Simulation summary

Crystal, Space group, Method, First-neighbor distance r(Sn–Te) [angstrom], First-neighbor distance r(Ca–Te) [angstrom], First-neighbor distance r(Na–Te) [angstrom]
Na2CaSnTe4, No. 10, r2SCAN+rVV10, 2.96, 3.13, 3.15